α-Al₂O₃, pair made of carbon incorporated on the aluminum sublattice and magnesium incorporated on the aluminum sublattice (C_Al–Mg_Al), charge +2, spin 1, about C1 symmetry, nucleus: C with 3 O at 1.29 to 1.30 Å, part of the defect, 2.83 Å from the atom with the most spin; PBEsol on HSE06 geometries; isotropic ¹³C hyperfine coupling constant -0.27 MHz; ¹³C anisotropic hyperfine parameter b (A∥ = a + 2b) 0.42 MHz; spin density integrated over the atom's Voronoi cell 0.001 electrons